First-principles data

gas-phase reaction Al(iPr-amd)Cl2 → Al(CH3)Cl2 + CH3CH(CH3)NC(CH3)NCHCH3, iPr-amd: N,N'-diisopropylacetamidinate / PBE0-D3(BJ) (remark: a bond opens before this saddle, over an unknown barrier) / transition-state imaginary frequency, given as a positive number 419 1/cm / stretched C–C distance of the dissociating bond in the transition state 2.007 Å / Al–N distance in the transition state, breaking bond 2.986 Å / Al-C bond length in the transition state (forming bond) 2.101 Å
amorphous In-Ga-Zn-O (In:Ga:Zn = 1:2:1), O atom (bonded to 2 In and 1 Ga; 3.80 Å from the defect) at an O vacancy holding one H (charge -1; as H on metal; the missing O was bonded to 1 In, 2 Ga and 1 Zn; nearest metals Ga at 1.8 Å, In at 2.0 Å, In at 2.2 Å, Zn at 2.5 Å and In at 3.2 Å) / DFT (r2SCAN) (remark: such values missed their lab check; a learned potential made the glass; the structure isn't a minimum in HSE06; metals trap two of the electrons, and in HSE06 such forms are almost never as stable as charge +1) / C_Q (e²qQ/h) of ¹⁷O 4.22 MHz / η (EFG) 0.85
normal-density SiO2 continuous random network generated by bond switching, one triplet O2 molecule, diffusion bottleneck in a single cell, Si7O7 ring, centred 2.44 Å from the closest atom of the pristine glass, closest O···O contact 2.51 Å / rev-vdW-DF2 on r2SCAN+rVV10 geometries (remark: the same calculation in r2SCAN+rVV10 missed its lab check on average over such films; the glass is a bond-switching model; the search can miss sites where the gas takes an electron or reacts) / permeation activation energy E_P (maximum along the most favorable pathway through the glass, measured from the free gas) 0.38 eV / migration energy E_m (deepest site to the peak of the lowest-barrier path across the glass) 0.63 eV
Ti(CH3CH(CH3)O)4 adsorbed on Al-terminated Al3Ti(110) / r2SCAN+rVV10//rev-vdW-DF2 (remark: the same calculation in rev-vdW-DF2 missed its lab check on binding energies) / ΔG of adsorption at 200 °C and a pressure of 10 Pa, harmonic adsorbate model -1.57 eV / ΔG of adsorption at 300 °C and a pressure of 10 Pa, harmonic adsorbate model -1.18 eV / ΔG of adsorption at 400 °C and a pressure of 10 Pa, harmonic adsorbate model -0.79 eV
amorphous InGaZnO4 cooled from the melt at 270 K/ps, O atom (bonded to 1 In, 1 Ga and 2 Zn; to 1 In, 1 Ga and 1 Zn without the defect; 3.74 Å from the defect) at interstitial H (charge -1; as a hydroxyl; nearest metals Zn at 2.4 Å, Zn at 2.5 Å, Ga at 2.5 Å, Zn at 2.9 Å and Zn at 3.1 Å) / HSE06 on r2SCAN geometries (remark: such values missed their lab check; a learned potential made the glass; metals trap two of the electrons, and in HSE06 such forms are almost never as stable as charge +1) / C_Q (e²qQ/h) of ¹⁷O 1.95 MHz
the reaction cyclo[CCCH2CCHCHCHCH]* → cyclo[CCCH2CCCHCHCH]* + H* on Al/Ir-terminated IrAl(110) / harmonic transition-state theory on RPBE//rev-vdW-DF2 / log10 k_fwd (s⁻¹) at 200 °C 6.0 / log10 k_fwd (s⁻¹) at 300 °C 7.3 / log10 k_fwd (s⁻¹) at 400 °C 8.3 / log10 of the reverse rate constant in s⁻¹ at 300 °C, per site at unit coverages 2.5
rearranged form of amorphous Al2O3 with F, after replacing 2.7 O per nm² by 2 F each, removal of one surface atom as AlF3(g), 1.11 nm² cell / HSE06//r2SCAN+rVV10 (remark: not checked against measurements; an upper bound; one patch of a glass that a learned potential made) / energy of removal at the most favourable site found, using surface ligands where any are needed 2.29 eV
Mo(110)–amorphous Al2O3–Mo(110) junction with O added at an areal density of 6.2 nm⁻², Al atom (bonded to 4 O at 1.80 to 1.96 Å and 2 Mo at 2.70 to 2.78 Å; 1.6 Å from the defect's centre; 2.4 Å into the amorphous Al2O3 from the electrode's outer plane) at an O vacancy (1.2 Å outside the electrode's outer plane) in a stack / LAK ΔSCF on r2SCAN geometries (remark: atoms' shifts narrowly missed their lab check; one small model of the interface; the stack has a lower, rebuilt form; the oxide's binding energies are probably too high) / XPS binding energy of Al 2p with respect to the Fermi level, calibrated to a single experimental line 73.76 eV
monoclinic ZrO2 in P21/c, O-site vacancy, charge +1, spin 1/2, on the O site with 3 Zr at a mean 2.09 Å, about C1 symmetry, nucleus: O with 4 Zr at 2.12 to 2.36 Å, 4.43 Å from the atom with the most spin / hybrid DFT (HSE06) / isotropic ¹⁷O HFCC -6.33 MHz / ¹⁷O anisotropic HFCC A_aniso (A∥ = A_iso + 2A_aniso) -3.69 MHz / ¹⁷O nuclear quadrupole coupling e²Qq/h -0.63 MHz / quadrupole asymmetry parameter 0.81 / Voronoi spin population of the atom 0.061 electrons / N_s↑ − N_s↓ in the atom's PAW sphere 0.001 electrons
amorphous ZrO2 on amorphous Al2O3, O atom (bonded to 3 Al at 1.74 to 1.93 Å; 4.2 Å into the amorphous Al2O3 from the interface) in a stack / r2SCAN ΔSCF on HSE06 geometries (remark: atoms' shifts narrowly missed their lab check; one small model of the interface; includes this model's interface dipole) / O 1s binding energy shift relative to the average inside the amorphous ZrO2 1.03 eV
NH2 on unpassivated, bare Ti(0001), coverage 0.84 per nm², reacted: split into NH (on Ti) and H (on Ti), 1 N-H bond opened / RPBE (remark: the same calculation in r2SCAN+rVV10 missed its lab check; the slab's magnetism is unchecked; other products may be lower) / adsorption energy with surface reaction, referenced to the gas-phase molecule (exothermic negative) -5.40 eV
isolated neutral Zn–Ga atom pair, head-on approach along the lowest potential curve found, at the stated c.m. energy / scalar-relativistic CCSD(T) (remark: not checked against measurements) / distance of closest approach at 1 eV 2.011 Å / distance of closest approach at 3 eV 1.799 Å / distance of closest approach at 10 eV 1.521 Å / distance of closest approach at 30 eV 1.260 Å / distance of closest approach at 100 eV 1.003 Å / distance of closest approach at 300 eV 0.788 Å
Si(100)-(2×1), with one OH and one H on each dimer, and every OH on the same side of the row, O atom (in OH; bonded to H, and to Si of the surface; donating an H bond to O) of reacted H2O2 (split into 2 × OH (on Si)), coverage 0.85 per nm² / r2SCAN on r2SCAN+rVV10 geometries (remark: other products may be lower) / ground-state q_Bader(O) -1.50 e / final-state Bader charge of O, including the core-hole charge -0.87 e / increase in the adsorbate's Bader electron population with the core hole (an overestimate of the charge transfer) 0.20
bare Pt(111), reaction MoCl5 → MoCl4* + Cl* at a full inhibitor layer of acetic acid (bound by AcOH → C2H3O2* + ½ H2; 7.2 per nm²), 1.67 nm² cell, gas at 10 Pa / transition-state theory on r2SCAN+rVV10 (remark: not checked against measurements; a surface atom is drawn up, over an unknown barrier; an inhibitor lifts off the surface, over an unknown barrier; an unconfirmed saddle; each molecule is taken to wait as the bound ion; includes a rearrangement of the surface; the adsorbed precursor is ionized, so this holds only at about one per cell; the inhibitors move aside, over an unknown barrier; the product can fall back, so it assumes a further step that takes 1 s; with estimated vibrations) / base-10 logarithm of the per-site net rate in s⁻¹ at 250 °C, assuming no competing reactions -13.2 / base-10 logarithm of the per-site net rate in s⁻¹ at 400 °C, assuming no competing reactions -12.7 / base-10 logarithm of the per-site net rate in s⁻¹ at 550 °C, assuming no competing reactions -12.8
gaseous Pt(CO)3(PH3) / PBE0-D3(BJ) / molecular dipole 3.23 D / ε_HOMO -6.92 eV / calculated E_gap (HOMO-LUMO) 5.83 eV / zero-point vibrational energy (ZPVE) 134.1 kJ/mol / molar entropy under standard conditions of pressure, 298 K 434 J/(mol K) / harmonic wavenumber of the strongest infrared band 2114 1/cm
the gas-phase dissociative electron attachment e⁻ + SnMe3(OCH2CF3) → SnMe3 + OCH2CF3⁻ / B2GP-PLYP-D3(BJ)//ωB97X-D3(BJ) (remark: not checked against measurements) / thermochemical threshold at 0 K 1.32 eV
amorphous In-Ga-Zn-O (In:Ga:Zn = 1:1:4), Zn atom (bonded to 5 O; 3.89 Å from the defect) at interstitial H (charge -1; as H on metal; nearest metals Zn at 1.6 Å, Zn at 1.8 Å, In at 2.9 Å, Zn at 3.0 Å and In at 3.3 Å) / LAK on r2SCAN geometries (remark: such values missed their lab check; a learned potential made the glass; usually not the lowest form at this charge) / C_Q (e²qQ/h) of ⁶⁷Zn -17.7 MHz
gaseous InH2I⁺, doublet, cation of: dihydridoiodoindium / ωB97X-D3(BJ) / q_Hirshfeld(In) 0.70 e / per-atom H Hirshfeld charge -0.05 e / q_Hirshfeld(I) 0.40 e / spin population (Hirshfeld) of the indium atom 0.02 / Hirshfeld atomic spin population of each H 0.01 / spin population (Hirshfeld) of the iodine atom 0.96
amorphous In-Ga-Zn oxide (In:Ga:Zn = 5:1:3), O atom (bonded to 3 In; 2.97 Å from the defect) at an O vacancy (charge 0; the missing O was bonded to 2 In and 2 Zn; nearest metals Zn at 1.7 Å, Zn at 1.8 Å, In at 2.4 Å, In at 2.7 Å and Zn at 2.7 Å) / HSE06 on r2SCAN geometries (remark: such values missed their lab check; a learned potential made the glass) / C_Q (e²qQ/h) of ¹⁷O 5.65 MHz
bare Mo(110), (2,4-dimethylpentadienyl)(ethylcyclopentadienyl)ruthenium adsorbed, 1.12 nm² cell / rev-vdW-DF2//r2SCAN+rVV10 (remark: this method missed its lab check on desorption; crowded by its periodic images; the adsorbed molecule has a nearly broken bond) / energy change on adsorption of the intact molecule (negative if bound) -3.53 eV
bulk crystalline YF3 in Pnma, etch reaction YF3(s) + 3 CH4(g) → Y(CH3)3(g) + 3 HF(g) / ωB97M-V//r2SCAN+rVV10 (remark: only r2SCAN+rVV10 has a lab check's verdict) / total reaction energy per atom removed 13.02 eV
hexagonal NbN in P-6m2, Ru hopping between interstitial positions / DFT (r2SCAN) (remark: not checked against measurements) / activation energy for migration within the (001) plane 1.74 eV / activation energy for migration in three dimensions 2.40 eV / E_sol of Ru at the highest saddle point (μ_Ru = E_bulk) 12.22 eV
gas-phase reaction Ta(NEt2)5 + H2O → Ta(NEt2)4(OH) + HNEt2 / ωB97M-V//PBE0-D3(BJ) (remark: not checked against measurements; the reactants first form a complex; the barrier from the reactants' complex may be much higher) / Δ‡H (one step, 298 K, from separated reactants) -0.2 kJ/mol / Δ‡G (one step, 298 K, 1 bar, from separated reactants) 52 kJ/mol / Δ‡G (one step, 500 K, 1 bar, from separated reactants) 87 kJ/mol / Δ‡G (one step, 700 K, 1 bar, from separated reactants) 121 kJ/mol
zinc-blende GaAs in F-43m, I on As's site, charge +2 / hybrid DFT (HSE06) / nearest-neighbor I–Ga distance (4 Ga atoms) 2.84 Å / stretching force constant between iodine and each of its 4 nearest gallium atoms 1.3 eV/Å²